DFT results

Calculations on a surface Ge atom (bonded to 4 Ge, and to Hf of the adsorbate; 1.8 Å below the adsorbate-free surface's top heavy atom) beside the adsorbed product of the step Hf(NMe2)3* → Hf(NMe2)2* + NMe2* (earlier: Hf(NMe2)4 dissociates at its bond to NMe2) on bare Ge(100) in the p(2×2) buckled-dimer reconstruction (surface coverage 0.78 nm⁻²) with PBEsol ΔSCF on r²SCAN+rVV10 geometries (remark: its lab check passed, but had no case like this; a 3p hole stands in for the 3d one; the product may have lower forms) yield a core-level Ge 3d5/2 binding energy (from the vacuum level of the adsorbate-free surface, calibrated to one measured line) of 33.91 eV and a core-level Ge 3d5/2 binding-energy shift (relative to the substrate's own line) of 0.09 eV. With PBEsol ΔSCF on r²SCAN+rVV10 geometries, we obtain for a surface Ge atom (bonded to H, Si and Ge, and to S of the adsorbate; 0.1 Å below the adsorbate-free surface's top heavy atom) beside reacted SF4 (split into F3S (on Ge) and F (on Si)) on H-terminated Si$_{0.5}$Ge$_{0.5}$(100)-(2×1) (one H per dimer atom) (surface coverage 0.82 nm⁻²) (remark: its lab check passed, but had no case like this; one random arrangement of the alloy; a 3p hole stands in for the 3d one; other products may be lower) a core-level Ge 3d5/2 binding energy (from the vacuum level of the adsorbate-free surface, calibrated to one measured line) of 34.24 eV and a core-level Ge 3d5/2 binding-energy shift (relative to the substrate's own line) of 0.55 eV.